Simulation summary

compound	symmetry	system	functional	remark	result
amorphous HfO2 with 6.7 OH per nm²	-	C atom (in C4H10AlO; bonded to 3 H and Al) of the adsorbed product of the step O-H* + AlMe2(OiPr) → O-AlMe(OiPr)* + CH4, coverage 0.84 per nm²	r²SCAN+rVV10	one small patch, and a learned potential made the glass; the product may have lower forms	length of the shortest carbon–hydrogen bond 1.09 angstrom; distance from C to its farthest bonded H neighbor 1.10 angstrom; d_C-Al 1.95 angstrom; Δz above the uppermost heavy atom of the adsorbate-free surface 1.0 angstrom
protonolysis reaction Ti(CH3O)3F(g) + CH3OH(g) → Ti(CH3O)4(g) + HF(g)	-	-	transition-state theory with Eckart tunneling on ωB97M-V//ωB97X-D3(BJ)	this method missed its lab check on rates	log₁₀ of the rate coefficient in cm³ molecule⁻¹ s⁻¹ at 100 °C in the high-pressure limit -17.9; log₁₀ of the rate coefficient in cm³ molecule⁻¹ s⁻¹ at 200 °C in the high-pressure limit -17.2; log₁₀ of the rate coefficient in cm³ molecule⁻¹ s⁻¹ at 300 °C in the high-pressure limit -16.7; log₁₀ of the rate coefficient in cm³ molecule⁻¹ s⁻¹ at 400 °C in the high-pressure limit -16.3
monoclinic zirconium(IV) oxide	-	aluminum–fluorine complex (Al_Zr–F_O), charge +1, spin 1/2, on the O site with 3 Zr at a mean 2.09 Å, about C1 symmetry, nucleus: Al with 5 O at 1.85 to 1.98 Å, part of the defect, 2.93 Å from the atom with the most spin	DD-PBE0 on HSE06 geometries	a lower, rearranged state exists; the isotropic part lacks core polarization	isotropic hyperfine parameter a for ²⁷Al -4.94 MHz; ²⁷Al anisotropic hyperfine constant b (A∥ = a + 2b) 0.47 MHz
amorphous ternary oxide containing gallium and zinc in a mole ratio of 2 to 1	-	O atom (bonded to 3 Ga at 1.83 to 1.89 Å), quenched structure 6, no defects	HSE06 on r²SCAN geometries	such values missed their lab check; a learned potential made the glass	C_Q (e²qQ/h) of ¹⁷O 4.93 MHz
wurtzite GaN	P63mc	B on Ga's site next to Ca on Ga's site, charge 0, spin 1/2, about Cs symmetry, nucleus: Ga with 4 N at 1.95 Å, 3.46 Å from the atom with the most spin	PBEsol on HSE06 geometries	-	C_Q(⁶⁹Ga) 1.55 MHz; N↑ − N↓ in the atom's Voronoi cell -0.002 electrons
the aqueous cleavage of the Si-Si bond of SiF-Si at a corner of a ten-atom cage cut from silicon and capped with H, as on a (111) face (a cluster model of silicon) by HF2⁻ with NH4⁺	-	3 further explicit waters, etchant at 1 mol/L, its parts already together, associative path	r²SCAN-D4/SMD//B3LYP-D4	this method missed its lab check	Gibbs free energy barrier at 25 °C (largest rise from the reactants or any preceding minimum) 88.0 kJ mol⁻¹; lg(k/s⁻¹) per bond from Eyring theory at 25 °C and c(preassociated etchant) = 1 mol/L -2.6
near-interfacial silicon vacancy in a SiO2/Si0.75Ge0.25 heterostructure ((001) orientation, Si0.75Ge0.25 strained in plane to match silicon)	-	3.5 Å from interface 1 on the Si0.75Ge0.25 side, at a site with 1 Ge and 3 Si nearest neighbours	HSE	one site in one model	total spin magnetic moment (q = +1) 1 μB; shortest Si···Si separation across the vacancy, charge state +1 2.80 angstrom; maximum Hirshfeld spin moment on a single atom (Ge), charge state +1 0.42 μB
MgO(111) (hydroxylated, initial bridging OH: 13.1 nm⁻², OH replaced by F: 9.8 nm⁻²)	-	removal of one surface atom as MgF2(g), 0.92 nm² surface cell	rev-vdW-DF2//r²SCAN+rVV10	not checked against measurements; an upper bound	E_rem, lowest value among the sites found, any ligands sourced from the surface 6.19 eV